- Sr₃ZnO₄ [Amm2], on the lattice of Ba3ZnO4: DD-r2SCANH theoretical VBM–CBM gap 3.93 eV
- As₂S₂Se [R3m]: HLE17 theoretical VBM–CBM gap 1.14 eV; vs observed: As2S2Se (amorphous): optical gap 1.79 eV (298 K, photon energy where absorption coefficient is about 8 cm-1, optical transmission)
- Ge5Si7C4 [Pm], +2% uniaxial strain along [001]: GFN1-xTB (tight binding) theoretical VBM–CBM gap 0.00 eV
- Ca2Ir4InGe3 [P-4m2], -3.6% uniaxial strain along [001], other dimensions held: r²SCAN theoretical VBM–CBM gap 0.00 eV